Simulation summary

0°-aligned MoSe2 bilayer undergoing interlayer slip from AbA-BcB to AbA-CaC stacking, P = 4 GPa along the layer normal, ABC notation starting at the bottom, uppercase for anion sites
functional: rev-vdW-DF2
remark: the same calculation in r2SCAN+rVV10 missed its lab check; sensitive to the choice of valence shells
Frenkel–Kontorova soliton width for a shear wall: 2.35 nm

a bilayer of α-In2Se3-type Ga2Se3 (fourfold side up) on α-In2Se3-type Ga2Se3 (fourfold side down) sliding from AbBcA BaCcB to AbBcA CbAaC stacking, sites lettered from the bottom, anions in capitals
functional: r²SCAN+rVV10
remark: this method missed its lab check
Frenkel–Kontorova soliton width for a shear wall: 4.13 nm

R-stacked bilayer H-MoTe2 along the AbA BcB → AbA CaC sliding path, biaxial strain of -1%, stacking sequence read from the bottom up, capital letters denote anions
functional: optB86b-vdW
remark: the same calculation in r2SCAN+rVV10 missed its lab check; sensitive to the choice of valence shells
Frenkel–Kontorova soliton width for a shear wall: 3.48 nm

stack of two antiparallel PtS2 monolayers slipping from the AbC AcB to the AbC BaC stacking sequence, P = 1 GPa along the layer normal, ABC notation starting at the bottom, uppercase for anion sites
functional: r²SCAN+rVV10
remark: this method missed its lab check
Frenkel–Kontorova soliton width for a shear wall: 2.79 nm